Computed values

## KZnUN3 (space group P21/m)
r²SCAN results
mean K Bader volume: 21.6 Å3
mean Zn Bader volume: 13.4 Å3
mean U Bader volume: 16.1 Å3
mean N Bader volume: 17.2 Å3

## GdS2 (space group P21/c)
r²SCAN results
largest spin magnetic moment in an atom-centered sphere: 6.98 μ_B
energy change from the most favourable altermagnetic order to the most favourable competing order: -1.0 meV per magnetic atom

## Y5Fe2Ag (space group I4/mcm, no. 140)
r²SCAN results
elastic constant C11: 81.0 GPa
elastic constant C12: 46.7 GPa
elastic constant C13: 43.8 GPa
elastic constant C33: 65.8 GPa
elastic constant C44: 15.7 GPa
elastic constant C66: 25.3 GPa

## Ca2TaN3 (space group Cmc21, no. 36)
r²SCAN shifted to the HSE06 gap results
long-wavelength refractive index: 2.46
electronic part of the relative permittivity (εel): 6.03
real part of the complex refractive index at 589 nm: 2.64
long-wavelength Δn: 0.118
589 nm birefringence: 0.237
lowest photon energy with direct absorption coefficient α_dir ≥ 1 μm⁻¹: 2.29 eV

## Sr2PtGe2 (space group C2/m, no. 12)
r²SCAN results
elastic constant C11: 77.7 GPa
elastic constant C12: 39.8 GPa
elastic constant C13: 34.8 GPa
elastic constant C22: 107 GPa
elastic constant C23: 44.6 GPa
elastic constant C33: 102 GPa

## Rb2NaPbF6 (space group I4/m, no. 87)
r²SCAN results
E_above_hull: 41 meV atom⁻¹
cohesive energy (E_coh): 3.77 eV atom⁻¹
density ρ: 4.83 g/cm³
SOC-corrected formation energy: -2.671 eV atom⁻¹

## K3AgMo2O8 (space group P-3m1, no. 164)
r²SCAN results
electric field gradient Vzz at Ag: -5.28 ×10²¹ V/m²
(Vxx − Vyy)/Vzz at the Ag site: 0.00
electric field gradient Vzz at Mo: -5.38 ×10²¹ V/m²
(Vxx − Vyy)/Vzz at the Mo site: 0.00
absolute value of the nuclear quadrupole coupling constant of molybdenum: 2.86 MHz
highest Mo NQR frequency: 0.859 MHz

## LaPtAs (space group I41md, no. 109)
r²SCAN results
lightness (L*): 70
redness (a*): -3
b*: 3
CIELAB chroma C*: 4